Relaxed structures from a DFT study of an O vacancy near the interface of Al2O3 on Ga-terminated GaAs(001)

They can include metastable forms and reference structures, such as a clean host or a free molecule. Learned potentials proposed many of the starting structures, and made any amorphous part.

A periodic cell (Al56As48Ga56H2O94), relaxed in r2SCAN:
256
Lattice="11.3358 0 0 0 11.3358 0 -0.0466 0.1965 31.2178" pbc="T T T"
O 1.768 4.137 0.232
Ga 8.613 8.752 0.183
Ga 2.575 8.88 0.286
Ga 0.107 11.306 0.321
Ga 5.277 0.534 0.483
Ga 8.045 3.325 0.921
Ga 2.94 3.026 1.02
As 6.983 7.286 1.405
As 1.282 7.188 1.506
As 9.937 4.563 1.591
As 4.117 10.137 1.733
As 9.886 10.115 1.743
As 1.36 1.426 1.872
As 6.939 1.516 1.938
As 4.481 4.58 1.891
Ga 2.763 5.835 3.041
Ga 8.405 5.977 2.994
Ga 5.651 8.646 2.979
Ga 11.279 3.001 3.079
Ga 11.295 8.596 3.06
Ga 8.472 0.097 3.23
Ga 2.764 0.094 3.299
Ga 5.605 3.057 3.372
As 9.851 1.622 4.542
As 1.356 4.421 4.501
As 9.858 7.243 4.519
As 4.176 7.292 4.462
As 6.995 10.02 4.546
As 7.127 4.5 4.572
As 1.325 9.986 4.589
As 4.173 1.559 4.66
Ga 11.268 0.148 5.938
Ga 11.269 5.811 5.935
Ga 5.592 5.866 5.904
Ga 5.622 0.129 6.001
Ga 2.735 3.005 5.99
Ga 8.467 3.03 5.989
Ga 2.795 8.63 5.976
Ga 8.438 8.63 5.96
As 4.202 4.426 7.347
As 1.337 1.547 7.387
As 7.043 1.581 7.373
As 9.885 4.405 7.401
As 1.36 7.216 7.371
As 7.009 7.224 7.38
As 4.193 10.051 7.399
As 9.858 10.066 7.358
Ga 2.768 0.126 8.802
Ga 8.457 0.145 8.773
Ga 5.598 2.987 8.776
Ga 11.262 2.956 8.806
Ga 2.787 5.815 8.779
Ga 8.427 5.795 8.793
Ga 5.608 8.639 8.808
Ga 11.282 8.65 8.784
As 4.2 1.544 10.191
As 9.855 1.526 10.228
As 1.373 4.377 10.16
As 7.019 4.373 10.226
As 4.181 7.232 10.223
As 9.846 7.228 10.185
As 1.363 10.042 10.241
As 7.05 10.064 10.181
Ga 11.295 5.8 11.549
Ga 5.636 0.121 11.596
Ga 2.752 2.949 11.574
Ga 8.402 2.902 11.64
Ga 5.607 5.822 11.624
Ga 8.436 8.642 11.612
Ga 11.285 0.128 11.66
Ga 2.776 8.624 11.69
As 9.9 4.344 12.926
As 4.15 4.37 12.957
As 6.99 7.281 13.045
As 4.262 10.063 13.047
As 6.994 1.483 13.108
As 1.381 1.563 13.054
As 1.328 7.151 13.052
As 9.878 10.003 13.057
Ga 8.488 5.784 14.239
Ga 2.882 0.181 14.432
Ga 5.487 2.965 14.402
Ga 11.274 3.003 14.44
Ga 2.771 5.716 14.443
Ga 11.307 8.607 14.496
Ga 8.433 11.335 14.5
Ga 5.551 8.629 14.595
As 6.999 4.454 15.569
As 9.873 1.505 15.804
As 9.843 7.054 15.819
As 1.588 9.977 15.772
As 4.013 7.194 15.888
As 4.124 1.653 15.986
As 1.364 4.317 15.956
As 7.096 9.96 16.088
Ga 8.218 2.904 16.887
Ga 0.221 0.189 16.967
Ga 5.628 5.818 17.037
Ga 5.813 0.394 17.213
Ga 0.164 5.972 17.316
Ga 8.219 8.018 17.341
Ga 2.387 2.71 17.591
Ga 2.66 8.56 17.661
O 6.986 1.784 17.881
O 6.68 7.151 17.949
O 0.916 7.669 17.894
H 5.042 4.758 18.042
O 1.293 1.227 18.183
O 11.169 10.395 18.419
O 8.698 3.701 18.457
O 4.319 8.364 18.645
O 4.792 11.207 18.679
Al 11.119 8.687 18.805
O 11.254 5.081 18.924
O 9.444 7.982 18.857
O 2.837 3.871 18.988
O 2.321 9.963 19.209
Al 7.548 2.42 19.494
Al 5.835 7.594 19.536
Al 1.125 11.274 19.542
Al 10.036 3.859 19.667
Al 4.019 9.726 19.776
Al 5.219 0.765 20.094
O 6.395 3.761 20.093
Al 4.396 4.026 20.073
Al 1.396 4.734 20.108
O 4.934 6.043 20.23
O 6.93 0.73 20.306
O 9.146 2.278 20.284
O 0.35 3.152 20.326
O 1.89 6.582 20.271
O 7.361 6.876 20.4
O 6.086 9.276 20.428
Al 8.902 7.653 20.575
O -0.008 8.572 20.586
O 4.361 2.207 20.682
Al 7.252 5.17 20.826
O 10.914 11.253 20.769
O 9.063 4.874 20.877
O 1.866 0.867 20.988
Al 3.473 6.684 21.026
O 8.748 9.33 21.105
O 3.834 8.433 21.161
Al 7.345 10.467 21.178
O 4.293 10.991 21.175
Al 9.752 1.101 21.334
O 3.084 4.63 21.255
Al 0.589 7.049 21.407
Al 0.908 2.196 21.648
Al 10.412 9.775 21.584
O 0.337 5.263 21.658
Al 3.397 1.158 21.808
O 9.909 7.103 22.052
O 8.586 0.204 22.201
Al 5.032 9.262 22.234
Al 10.018 5.229 22.401
O 10.777 1.834 22.597
O 6.789 5.2 22.551
O 2.169 2.72 22.808
O 6.484 10.309 22.822
O 3.55 6.525 22.9
Al 2.977 4.464 23.009
O 1.073 7.651 23.022
O 6.043 7.852 23.024
O 6.7 2.12 23.262
O 9.039 3.839 23.348
Al 5.394 6.173 23.304
O 10.76 9.643 23.318
O 3.989 0.824 23.45
Al 7.254 3.798 23.556
O 4.64 4.337 23.567
O 3.741 9.377 23.602
Al 7.675 0.283 23.722
Al 10.673 7.582 23.826
Al 2.668 7.888 23.799
Al 9.862 2.424 23.993
O 10.667 5.791 24.03
Al 7.145 8.802 24.099
Al 5.358 1.585 24.238
O 1.497 0.645 24.268
Al 3.087 10.858 24.45
Al 0.39 10.619 24.463
Al 1.56 2.538 24.597
O 2.074 4.407 24.566
O 8.251 10.133 24.564
O 8.76 7.751 24.7
O 8.795 1.317 24.792
O 11.183 3.055 24.947
O 1.774 9.643 25.021
O 5.247 6.268 25.064
O 6.42 0.443 25.156
O 6.798 4.235 25.207
Al 4.994 4.41 25.328
Al 10.883 4.775 25.41
O 4.706 2.601 25.498
O 2.363 7.147 25.489
Al 9.482 9.323 25.509
O 11.027 8.125 25.573
O 6.107 8.894 25.635
O 10.617 10.716 25.812
O 3.996 11.337 25.933
Al 2.268 5.421 26.031
Al 1.34 8.415 26.238
Al 7.798 1.077 26.34
O 9.401 5.116 26.331
O 2.074 2.257 26.351
Al 5.84 7.272 26.353
Al 5.644 10.472 26.371
Al 8.931 7.041 26.524
Al 3.741 1.67 26.587
O 3.806 4.789 26.629
O 0.647 5.214 26.736
Al 7.616 4.555 26.798
O 7.303 6.421 26.832
O 7.927 2.732 26.905
O 8.855 8.86 27.098
Al 10.577 11.043 27.531
O 6.741 11.402 27.523
O 9.149 0.685 27.742
Al 0.924 2.236 27.743
O 4.696 7.119 27.703
O 2.086 8.941 27.779
O 4.797 9.769 27.849
O 10.747 3.092 27.901
O 0.743 0.494 28.001
O 9.894 6.871 28.034
O 6.046 4.389 28.11
Al 10.362 5.125 28.114
O 4.335 1.579 28.223
Al 9.11 2.503 28.232
Al 4.486 5.374 28.231
Al 3.737 8.435 28.419
O 11.002 9.654 28.501
O 8.678 4.319 28.647
Al 9.622 8.533 28.773
Al 4.687 11.19 28.838
Al 1.401 10.291 28.949
O 2.963 5.391 29.016
O 1.871 2.825 29.108
Al 7.568 11.458 29.162
Al 7.131 3.696 29.338
O 2.961 11.274 29.366
O 7.855 1.985 29.492
Al 3.132 1.713 29.562
O 0.056 5.319 29.598
O 8.391 9.897 29.702
Al 1.681 4.566 29.774
O 3.505 8.533 30.096
O 5.933 11.39 30.066
H 10.72 0.986 30.381
O 9.776 7.791 30.483
O 1.122 10.141 30.733
O 6.867 4.284 30.935
O 3.979 2.034 31.04
Ga 5.503 5.906 30.963
Ga 10.884 6.367 31.114

A periodic cell (Al56As48Ga56H2O94), relaxed in r2SCAN:
256
Lattice="11.3358 0 0 0 11.3358 0 -0.0466 0.1965 31.2178" pbc="T T T"
Ga 8.629 8.529 0.219
Ga 2.624 8.841 0.284
Ga 0.135 11.267 0.335
Ga 5.404 0.511 0.421
Ga 8.149 3.101 0.532
Ga 3.026 3.05 0.924
As 6.908 7.204 1.391
As 9.9 4.434 1.532
As 1.328 7.142 1.495
As 9.889 10.033 1.694
As 4.176 10.137 1.672
As 1.405 1.473 1.787
As 7.005 1.526 1.886
As 4.496 4.543 1.978
Ga 8.391 5.868 2.919
Ga 11.291 2.99 3.044
Ga 5.673 8.643 2.964
Ga 11.323 8.555 3.034
Ga 2.769 5.827 3.069
Ga 2.811 0.121 3.218
Ga 8.498 0.059 3.173
Ga 5.688 3.003 3.365
As 9.85 7.186 4.448
As 9.884 1.58 4.5
As 1.36 4.394 4.494
As 4.205 7.285 4.454
As 1.366 9.992 4.517
As 7.022 10.008 4.523
As 4.209 1.54 4.632
As 7.167 4.462 4.573
Ga 11.302 0.122 5.901
Ga 5.62 5.845 5.887
Ga 11.266 5.794 5.907
Ga 2.811 8.633 5.942
Ga 8.466 8.596 5.916
Ga 5.642 0.107 5.983
Ga 2.761 2.983 5.967
Ga 8.512 2.989 5.97
As 4.221 4.41 7.328
As 1.369 7.21 7.333
As 9.884 10.04 7.321
As 1.36 1.526 7.364
As 7.066 1.56 7.355
As 9.906 4.383 7.389
As 7.035 7.209 7.36
As 4.21 10.035 7.383
Ga 8.482 0.12 8.748
Ga 2.799 5.808 8.749
Ga 2.788 0.112 8.788
Ga 11.288 2.939 8.791
Ga 5.62 2.973 8.758
Ga 8.445 5.777 8.777
Ga 5.628 8.622 8.79
Ga 11.3 8.635 8.763
As 1.391 4.37 10.146
As 4.217 1.535 10.177
As 9.872 1.51 10.211
As 7.034 4.361 10.215
As 4.193 7.221 10.205
As 9.863 7.215 10.17
As 1.377 10.03 10.227
As 7.068 10.051 10.166
Ga 11.31 5.79 11.539
Ga 5.653 0.113 11.584
Ga 2.768 2.941 11.563
Ga 8.421 2.89 11.629
Ga 5.618 5.811 11.611
Ga 8.453 8.63 11.601
Ga 11.301 0.117 11.65
Ga 2.789 8.614 11.678
As 9.914 4.337 12.923
As 1.391 1.558 13.049
As 4.161 4.364 12.951
As 1.337 7.145 13.048
As 7.003 7.273 13.035
As 4.271 10.061 13.038
As 7.006 1.477 13.101
As 9.89 9.995 13.051
Ga 8.499 5.778 14.239
Ga 2.892 0.179 14.431
Ga 5.497 2.961 14.399
Ga 11.288 3 14.443
Ga 2.781 5.711 14.439
Ga -0.021 8.601 14.499
Ga 8.447 11.332 14.495
Ga 5.564 8.627 14.581
As 7.004 4.454 15.571
As 9.879 1.506 15.809
As 9.845 7.05 15.828
As 1.589 9.982 15.779
As 4.02 7.199 15.874
As 4.123 1.662 15.989
As 1.372 4.324 15.968
As 7.105 9.959 16.082
Ga 8.219 2.904 16.894
Ga 0.226 0.196 16.981
Ga 5.628 5.825 17.033
Ga 5.814 0.394 17.197
Ga 0.163 5.972 17.336
Ga 8.22 8.019 17.353
Ga 2.382 2.725 17.62
Ga 2.65 8.55 17.651
O 6.98 1.787 17.885
O 0.91 7.672 17.916
H 5.033 4.783 18.046
O 6.674 7.157 17.957
O 1.286 1.24 18.207
O 11.162 10.404 18.432
O 8.691 3.7 18.469
O 4.293 8.343 18.648
O 4.786 11.192 18.656
Al 11.121 8.699 18.834
O 11.253 5.073 18.939
O 9.444 7.99 18.875
O 2.826 3.879 19.032
O 2.308 9.979 19.233
Al 7.538 2.429 19.499
Al 5.821 7.588 19.544
Al 1.103 11.285 19.566
Al 10.025 3.866 19.689
Al 4.007 9.709 19.772
Al 5.218 0.755 20.062
O 6.381 3.76 20.113
Al 4.372 4.029 20.128
Al 1.381 4.742 20.151
O 6.923 0.722 20.297
O 9.125 2.293 20.31
O 4.921 6.032 20.27
O 1.879 6.592 20.301
O 0.327 3.163 20.38
O 7.346 6.879 20.41
O 6.075 9.271 20.407
Al 8.887 7.658 20.585
O -0.007 8.599 20.618
O 4.349 2.187 20.675
Al 7.239 5.174 20.836
O 10.89 11.258 20.784
O 9.054 4.899 20.884
O 1.828 0.892 21.029
Al 3.455 6.672 21.065
O 8.734 9.333 21.128
O 3.828 8.42 21.169
Al 7.324 10.458 21.165
O 4.29 10.974 21.151
Al 9.733 1.109 21.349
O 3.064 4.636 21.321
Al 0.585 7.076 21.44
Al 10.395 9.79 21.624
Al 0.884 2.223 21.719
O 0.325 5.29 21.679
Al 3.394 1.103 21.757
O 9.896 7.13 22.061
O 8.559 0.208 22.204
Al 4.996 9.25 22.254
Al 10.008 5.261 22.411
O 10.74 1.817 22.634
O 6.785 5.204 22.568
O 6.454 10.307 22.809
O 2.077 2.811 22.899
O 3.521 6.527 22.956
O 6.022 7.853 23.015
Al 2.925 4.513 23.11
O 1.055 7.684 23.061
O 6.666 2.14 23.2
O 9.042 3.859 23.339
Al 5.384 6.169 23.305
O 3.917 0.822 23.415
O 10.722 9.689 23.377
Al 7.265 3.796 23.551
O 4.627 4.327 23.577
O 3.692 9.369 23.627
Al 7.617 0.305 23.694
Al 10.645 7.63 23.847
Al 2.634 7.866 23.884
Al 9.842 2.448 24.015
O 10.676 5.835 24.026
Al 5.281 1.637 24.134
Al 7.14 8.816 24.073
O 1.456 0.66 24.313
Al 3.019 10.86 24.451
O 8.197 10.184 24.58
Al 0.332 10.66 24.564
Al 1.547 2.581 24.661
O 2.065 4.458 24.732
O 8.763 7.809 24.668
O 8.697 1.395 24.806
O 11.163 3.057 24.972
O 6.314 0.492 25.081
O 5.319 6.233 25.059
O 1.719 9.659 25.076
O 6.843 4.126 25.246
Al 5.037 4.385 25.327
Al 10.959 4.797 25.377
O 4.669 2.577 25.46
Al 9.427 9.388 25.542
O 2.341 7.137 25.601
O 10.988 8.165 25.607
O 6.086 8.884 25.593
O 10.526 10.806 25.924
O 3.954 11.312 25.92
Al 7.594 1.197 26.237
O 9.431 5.117 26.239
Al 5.893 7.262 26.333
Al 1.307 8.422 26.295
Al 5.601 10.456 26.299
O 2.055 2.228 26.392
Al 2.321 5.422 26.371
Al 9.002 7.05 26.472
Al 3.728 1.647 26.57
O 3.946 4.733 26.651
Al 7.696 4.574 26.813
O 0.592 5.146 26.816
O 7.371 6.443 26.784
O 7.909 2.661 27.109
O 8.852 8.864 27.12
O 6.876 11.274 27.352
O 4.754 7.164 27.688
Al 10.511 11.042 27.693
Al 0.899 2.204 27.778
O 2.095 8.975 27.806
O 4.822 9.799 27.834
O 10.702 3.005 27.975
O 9.997 6.877 27.962
O 0.722 0.471 28.068
O 6.098 4.522 28.133
Al 10.416 5.131 28.056
O 4.385 1.546 28.185
Al 4.498 5.444 28.248
O 9.117 0.602 28.329
Al 3.753 8.452 28.391
Al 9.082 2.493 28.461
O 8.706 4.527 28.524
O 2.689 5.607 28.455
O 11.002 9.613 28.567
Al 9.66 8.428 28.798
Al 4.684 11.183 28.858
O 1.945 2.873 29.042
Al 1.41 10.285 28.98
Al 7.632 10.987 28.972
Al 7.228 4.117 29.402
O 2.975 11.306 29.387
Al 3.188 1.747 29.533
Al 1.726 4.659 29.567
O 0.049 5.246 29.599
O 8.336 9.524 29.673
O 8.059 2.555 29.937
O 6.088 11.366 29.934
O 3.566 8.546 30.074
H 10.771 0.967 30.41
O 9.834 7.638 30.507
O 1.169 10.11 30.757
O 4.097 2.03 30.984
O 6.917 4.595 31.022
Ga 5.318 5.781 31.028
O 2.154 4.527 31.19
Ga 10.927 6.238 31.161

A periodic cell (Al56As48Ga56H2O94, charge +1, net moment 1 μB), relaxed in r2SCAN:
256
Lattice="11.3358 0 0 0 11.3358 0 -0.0466 0.1965 31.2178" pbc="T T T"
Ga 5.671 5.652 0.189
Ga 8.661 8.777 0.15
O 1.707 4.08 0.266
Ga 2.589 8.87 0.261
Ga 0.115 11.287 0.308
Ga 5.269 0.518 0.469
Ga 8.077 3.282 0.895
Ga 2.894 2.956 1.012
As 1.288 7.195 1.495
As 7.064 7.333 1.466
As 9.962 4.54 1.553
As 4.118 10.121 1.721
As 9.899 10.102 1.749
As 1.343 1.373 1.897
As 6.944 1.494 1.915
As 4.403 4.49 1.975
Ga 8.454 5.917 3.016
Ga 5.627 8.654 3.01
Ga 11.278 2.98 3.078
Ga 2.723 5.86 3.068
Ga 11.303 8.582 3.067
Ga 8.477 0.085 3.231
Ga 2.773 0.058 3.311
Ga 5.651 2.997 3.405
As 9.851 1.608 4.543
As 1.35 4.4 4.502
As 9.872 7.226 4.524
As 4.175 7.277 4.472
As 7.002 10.009 4.548
As 7.136 4.483 4.58
As 1.328 9.963 4.599
As 4.175 1.531 4.665
Ga 11.269 0.133 5.945
Ga 5.595 5.849 5.918
Ga 5.624 0.109 6.017
Ga 2.739 2.989 5.996
Ga 8.473 3.006 6.005
Ga 11.273 5.791 5.951
Ga 2.791 8.613 5.996
Ga 8.44 8.611 5.967
As 4.203 4.41 7.349
As 1.339 1.533 7.385
As 7.043 1.564 7.38
As 9.885 4.389 7.407
As 1.36 7.197 7.38
As 7.01 7.21 7.382
As 4.193 10.033 7.406
As 9.859 10.05 7.357
Ga 2.768 0.114 8.809
Ga 8.459 0.128 8.78
Ga 11.264 2.941 8.814
Ga 5.598 2.972 8.785
Ga 2.789 5.799 8.79
Ga 8.427 5.781 8.802
Ga 5.608 8.624 8.818
Ga 11.281 8.636 8.792
As 4.198 1.532 10.193
As 9.855 1.512 10.228
As 1.372 4.364 10.163
As 7.017 4.362 10.227
As 4.18 7.219 10.225
As 9.844 7.216 10.187
As 1.362 10.03 10.241
As 7.05 10.051 10.183
Ga 5.635 0.109 11.6
Ga 2.75 2.937 11.58
Ga 8.401 2.89 11.642
Ga 5.606 5.81 11.63
Ga 11.294 5.79 11.553
Ga 8.434 8.63 11.619
Ga 11.284 0.117 11.664
Ga 2.774 8.613 11.693
As 9.895 4.335 12.923
As 4.147 4.362 12.957
As 6.986 7.272 13.047
As 4.258 10.053 13.046
As 6.991 1.474 13.105
As 1.377 1.553 13.054
As 1.326 7.143 13.052
As 9.875 9.994 13.056
Ga 8.484 5.775 14.24
Ga 2.879 0.173 14.431
Ga 5.484 2.957 14.402
Ga 11.269 2.996 14.438
Ga 2.767 5.708 14.445
Ga 11.305 8.6 14.496
Ga 8.429 11.328 14.499
Ga 5.547 8.621 14.599
As 6.992 4.447 15.569
As 9.867 1.501 15.8
As 9.837 7.05 15.813
As 1.583 9.972 15.768
As 4.008 7.186 15.891
As 4.12 1.646 15.982
As 1.356 4.314 15.95
As 7.09 9.957 16.086
Ga 8.212 2.897 16.885
Ga 0.216 0.188 16.958
Ga 5.626 5.812 17.04
Ga 5.809 0.391 17.212
Ga 0.158 5.973 17.31
Ga 8.215 8.017 17.335
Ga 2.381 2.707 17.579
Ga 2.655 8.557 17.657
O 6.979 1.782 17.883
O 6.678 7.149 17.946
O 0.909 7.67 17.887
H 5.041 4.75 18.05
O 1.288 1.228 18.173
O 11.162 10.4 18.415
O 8.691 3.701 18.454
O 4.316 8.366 18.648
O 4.789 11.203 18.68
Al 11.113 8.692 18.796
O 11.245 5.088 18.919
O 9.437 7.992 18.852
O 2.829 3.871 18.974
O 2.314 9.963 19.2
Al 7.542 2.427 19.492
Al 5.836 7.601 19.531
Al 1.12 11.276 19.53
Al 10.027 3.865 19.663
Al 4.008 9.732 19.771
Al 5.217 0.766 20.091
O 6.39 3.767 20.093
Al 4.395 4.027 20.051
Al 1.391 4.737 20.092
O 4.94 6.056 20.227
O 6.927 0.733 20.31
O 9.136 2.289 20.29
O 0.342 3.158 20.319
O 1.886 6.587 20.258
O 7.36 6.888 20.4
O 6.078 9.28 20.44
Al 8.899 7.666 20.569
O -0.013 8.58 20.578
O 4.357 2.21 20.672
Al 7.244 5.181 20.821
O 10.906 11.263 20.767
O 9.057 4.882 20.876
O 1.861 0.866 20.977
Al 3.471 6.692 21.006
O 8.745 9.342 21.108
O 3.085 4.637 21.231
O 3.815 8.443 21.164
Al 7.341 10.476 21.181
O 4.289 10.995 21.177
Al 9.742 1.108 21.332
Al 0.588 7.057 21.393
Al 0.9 2.192 21.631
Al 10.411 9.783 21.579
O 0.337 5.271 21.654
Al 3.389 1.166 21.799
O 9.906 7.115 22.048
O 8.582 0.216 22.211
Al 5.024 9.276 22.221
Al 10.017 5.244 22.391
O 10.772 1.841 22.595
O 6.782 5.21 22.551
O 2.168 2.718 22.785
O 6.481 10.316 22.83
O 3.548 6.527 22.887
Al 2.97 4.461 22.974
O 1.069 7.668 23.008
O 6.032 7.862 23.026
O 6.698 2.131 23.262
Al 5.386 6.185 23.293
O 10.748 9.654 23.32
O 3.98 0.836 23.448
O 9.037 3.855 23.355
Al 7.252 3.81 23.55
O 4.628 4.338 23.554
O 3.734 9.39 23.599
Al 7.667 0.3 23.726
Al 10.672 7.601 23.812
Al 2.67 7.899 23.762
Al 9.854 2.431 23.986
O 10.664 5.809 24.026
Al 7.137 8.822 24.085
Al 5.348 1.602 24.226
O 1.486 0.661 24.257
Al 3.077 10.87 24.443
O 2.052 4.413 24.522
Al 0.377 10.64 24.461
Al 1.548 2.539 24.573
O 8.237 10.154 24.577
O 8.757 7.769 24.695
O 8.778 1.346 24.809
O 11.175 3.059 24.946
O 1.762 9.677 25.028
O 5.231 6.267 25.065
O 6.408 0.464 25.161
O 6.785 4.239 25.208
Al 4.976 4.416 25.305
Al 10.869 4.777 25.392
O 4.698 2.615 25.494
O 2.359 7.168 25.46
Al 9.478 9.341 25.502
O 11.024 8.143 25.568
O 6.101 8.9 25.628
O 10.601 10.745 25.813
O 3.988 11.343 25.934
Al 2.237 5.442 25.951
Al 1.34 8.435 26.222
Al 7.773 1.113 26.344
O 2.067 2.271 26.335
O 9.398 5.119 26.327
Al 5.838 7.281 26.343
Al 5.642 10.481 26.352
Al 8.94 7.056 26.506
Al 3.729 1.677 26.572
O 3.75 4.795 26.606
O 0.649 5.223 26.714
Al 7.624 4.581 26.778
O 7.307 6.436 26.821
O 7.908 2.761 26.94
O 8.857 8.871 27.096
Al 10.565 11.066 27.532
O 6.714 11.433 27.535
Al 0.923 2.256 27.729
O 4.694 7.102 27.712
O 9.127 0.704 27.781
O 2.098 8.942 27.77
O 4.817 9.768 27.841
O 10.746 3.115 27.904
O 0.736 0.516 27.998
O 9.917 6.877 28.012
O 6.043 4.448 28.145
Al 10.399 5.138 28.101
O 4.347 1.612 28.204
Al 4.471 5.345 28.152
Al 9.108 2.536 28.255
Al 3.752 8.451 28.412
O 11.012 9.67 28.485
O 8.696 4.354 28.675
Al 9.647 8.534 28.746
Al 4.734 11.222 28.791
Al 1.414 10.308 28.921
O 1.879 2.833 29.094
O 3.187 5.268 29.248
Al 7.589 11.488 29.158
Al 7.14 3.753 29.35
O 2.991 11.274 29.323
Al 3.142 1.714 29.536
O 7.856 2.038 29.531
O 0.142 5.359 29.563
O 8.405 9.918 29.699
Al 1.738 4.549 29.813
O 3.521 8.483 30.092
O 5.947 11.41 30.057
H 10.719 0.978 30.384
O 9.797 7.794 30.459
O 1.148 10.144 30.708
O 3.964 2.02 31.036
O 6.852 4.337 30.962
Ga 10.92 6.372 31.088
